Computed values

Q: What does rev-vdW-DF2 with spin-orbit coupling give for a 4-layer stack of InSe in AbbA BccB CbbC BccB stacking (stacking listed bottom to top, anions in uppercase) (remark: not checked against measurements)?
A: The layer 1 contribution to the CBM (layers counted from the bottom) is 23 %, the layer 2 contribution to the CBM (layers counted from the bottom) is 28 %, the layer 3 contribution to the CBM (layers counted from the bottom) is 27 % and the layer 4 contribution to the CBM (layers counted from the bottom) is 23 %.